When the gas-phase abstraction Ni(Me-amd)2 + H → Ni(CH3NC(CH3)NCH2)(Me-amd) + H2 (Me-amd: N,N'-dimethylacetamidinate) is calculated with transition-state theory with Eckart tunneling on PW6B95-D3(BJ)//ωB97X-D3(BJ) (remark: not checked against measurements; spin-contaminated), the base-10 logarithm of the limiting high-pressure rate constant k∞ in cm³ molecule⁻¹ s⁻¹ at 100 °C is -9.7, the base-10 logarithm of the limiting high-pressure rate constant k∞ in cm³ molecule⁻¹ s⁻¹ at 200 °C is -9.9, the base-10 logarithm of the limiting high-pressure rate constant k∞ in cm³ molecule⁻¹ s⁻¹ at 300 °C is -10.1 and the base-10 logarithm of the limiting high-pressure rate constant k∞ in cm³ molecule⁻¹ s⁻¹ at 400 °C is -10.1.
When one impact of a neutral 35 eV Ar atom on clean Si0.5Ge0.5(100)-p(2×2) surface with buckled dimers (incident along the normal, aimed at a point 0.1 Å from the highest Si atom, on a line that passes 0.10 Å from Si 0.9 Å below the top and 1.97 Å from Ge 3.1 Å below the top, slab at 0 K, at the moment of the greatest force on the projectile) is calculated with r2SCAN molecular dynamics (remark: one trajectory, not a mean), the force acting on the projectile is 60.9 eV/Å, the distance r from the incident particle to the nearest Si atom is 1.42 Å and the projectile kinetic energy is 11.98 eV.
When the P_Si–H complex near the Si(001)/SiO2 interface (at a depth of 7.8 Å in the Si from interface 1) is calculated with DFT-r2SCAN (remark: one site in one model; a metastable level in HSE06; the passivant doesn't stay bonded at the defect; the same calculation in HSE06 missed its lab check), the ε(+2/+1) − E_VBM, Si is 0.06 eV and the ε(+1/0) − E_VBM, Si is 0.03 eV.
We ran DFT-HSE06 on a Mo interstitial defect in trigonal Te (remark: an unsure finite-size correction; a lower state may be missing; a charge may not be stable; this method missed its lab check on levels) and found that its spectral width of the emission at room temperature (e⁻ capture, initial q = +2) is 0.18 eV.
When an O atom (neighbours Ga at 1.84 Å (which has 4 O), Ga at 1.87 Å (5 O), Ga at 1.89 Å (6 O)) in amorphous In-Ga oxide (In:Ga = 1:2) (defect-free, quenched sample 6, 1 eV broadening, energy scale calibrated to ZnO's measured peak) is calculated with r2SCAN with a full core hole (remark: such values missed their lab check; a learned potential made the glass), the oxygen K-edge XAS onset (0.25 Mb cross-section threshold) is 532.77 eV, the center of gravity of the O K-edge absorption from 528 to 548 eV is 539.54 eV, the energy position of peak 1 of 2 in the O K-edge X-ray absorption near-edge structure is 534.5 eV and the O K-edge NEXAFS peak energy (2nd peak out of 2) is 541.8 eV.
We ran harmonic transition-state theory on rev-vdW-DF2 on the reaction AlI* → Al* + I* on Al-terminated Al3Ta(110) precovered with 17.2 Al per nm² (1.4 nm² cell) (remark: this method missed its lab check on clean surfaces' barriers; the surface itself rearranges) and found that its 200 °C forward rate constant, log10(k/s⁻¹) is 8.6, its 300 °C forward rate constant, log10(k/s⁻¹) is 9.3, its 400 °C forward rate constant, log10(k/s⁻¹) is 9.8, its log10 of the reverse rate constant in s⁻¹ at 300 °C, per site at unit coverages is 10.0 and its common logarithm of the reaction probability per molecule striking the surface from the gas at 300 °C is 0.0.
When H2O2 adsorbed on Ir(111) precovered with 1.9 hfac per nm² (1.61 nm² cell, hfac: hexafluoroacetylacetonate) is calculated with rev-vdW-DF2 (remark: this method missed its lab check on clean surfaces; an adsorbed state may be short-lived; the clean surface's cell may differ in width), the weakening of adsorption relative to the clean surface (positive if weaker) is -0.22 eV.
We ran DFT-HSE06 on O_i near the SiO2/4H-SiC(11-20) interface (d = 1.7 Å into a-SiO2 (interface 1), coordination 1 O + 1 Si for charge 0 and 2 Si for charge -2) (remark: one site in one model) and found that its net spin magnetic moment in charge state 0 is 0.00 Bohr magnetons, its closest-neighbor bond length of the O atom, to another O, charge state 0 is 1.451 Å and its atomic charge of O in the intrinsic atomic orbital basis, charge state 0 is -0.50 e.
When an interstitial O at the 180° domain wall on (100) in polar orthorhombic (Pca21) Hf0.5Zr0.5O2 (with the tetragonal pattern reversed and the polar layers in register, cations ordered in planes that alternate along c, charge -2, defect at (0, 0, 0.5) of the non-polar parent's cell, one defect per 51 Å² of wall) is calculated with HSE06 on r2SCAN+rVV10 geometries (remark: not checked against measurements; uncorrected for its images' field, which can attract the wall), the abs(E_domain 1 − E_domain 2) of the defect is 0.015 eV.
We ran DD-PBE0 on HSE06 geometries on Hf on Al's site next to Si on Al's site in α-Al2O3 (space group R-3c) (charge +1, spin 1/2, about C3 symmetry, nucleus: Al with 6 O at 1.81 to 2.01 Å, 3.8 Å from the atom with the most spin, mean of 3 alike) (remark: this charge is never the stable one; the isotropic part lacks core polarization) and found that its ²⁷Al isotropic hyperfine coupling constant is 8.67 MHz and its axial part b of the aluminum-27 hyperfine interaction (A∥ = A_iso + 2b) is 0.90 MHz.
When one oxygen atom introduced into the amorphous Cu50Ta50 structure (mean across supercells) is calculated with DFT-r2SCAN (remark: not checked against measurements; the glass itself settled at a site, which makes this unsure; a most stable site has a host atom moved to another place, and a lower one may have been missed; a learned potential made the glass), the zero-point correction to the solution energy at the most stable site (from triplet O2 gas) is 0.03 eV and the zero-point vibrational energy correction to the activation energy of diffusion is -0.02 eV.
We ran r2SCAN + T-matrix and Boltzmann transport on Bi on As's site in zinc-blende InAs (space group F-43m) (neutral, 1e20 defects/cm³) (remark: this method missed its lab check; the host's gap nearly or wholly closes in this functional) and found that its lattice thermal conductivity κL at room temperature in the mass-only approximation for defect scattering is 15.3 W/mK and its lattice thermal conductivity κL at room temperature including only the force-constant perturbation of the defect is 19.4 W/mK.